Simulation summary

## one Co atom on free-standing graphene with a 21.8° tilt boundary of pentagons and heptagons, where it lands
r²SCAN+rVV10 results
remark: this method missed its lab check
distance from the sheet's mid-plane: 1.71 Å

## single Ag atom on freestanding graphene with a V3 defect, at the top of the penetration barrier
r²SCAN+rVV10 results
distance from the sheet's mid-plane: 1.36 Å
Bader charge of Ag: 0.46 e
Hirshfeld moment of Ag: 0.00 μB
net spin moment: 0 μB
shortest Ag-C distance: 2.11 Å
deformation energy of the sheet: 0.46 eV

## lone copper atom on a free-standing one-layer 1T-HfSe₂ membrane with two Se vacancies, one in each face and as near each other as possible, at the relaxed adatom position
r²SCAN+rVV10 results
remark: this method missed its lab check
distance from the sheet's mid-plane: 0.98 Å

## single Y atom on freestanding graphene containing a 21.8° tilt grain boundary composed of 5-7 rings, at the relaxed adatom position
r²SCAN+rVV10 results
remark: this method missed its lab check
distance from the sheet's mid-plane: 1.82 Å

## one Pt atom on free-standing monolayer 1T-SnS2 with two S vacancies, one in each face and as close as they can be, at the transition state for passing through
r²SCAN+rVV10 results
distance from the sheet's mid-plane: 0.70 Å
Bader charge of Pt: -0.29 e
Hirshfeld moment of Pt: 0.00 μB
net spin moment: 0 μB
shortest Pt-S distance: 2.31 Å
shortest Pt-Sn distance: 2.53 Å

## Pd adatom on free-standing graphene with a hexavacancy (one six-membered ring missing) whose 6 rim atoms are replaced by O, at the top of the penetration barrier
r²SCAN+rVV10 results
distance from the sheet's mid-plane: 2.02 Å
Bader charge of Pd: 0.12 e
Hirshfeld moment of Pd: 0.00 μB
net spin moment: 0 μB
shortest Pd-O distance: 2.24 Å
deformation energy of the sheet: 0.02 eV

## one Pd atom on free-standing pristine monolayer 1H-TaS2, at the transition state for passing through
rev-vdW-DF2 results
distance from the sheet's mid-plane: 0.12 Å
Bader charge of Pd: -0.19 e
Hirshfeld moment of Pd: 0.00 μB
net spin moment: 0 μB
shortest Pd-S distance: 2.33 Å
shortest Pd-Ta distance: 2.54 Å

## single Cd atom on freestanding monolayer 1H-WS₂ with a V_W defect, at the relaxed adatom position
r²SCAN+rVV10 results
remark: this method missed its lab check
distance from the sheet's mid-plane: 0.00 Å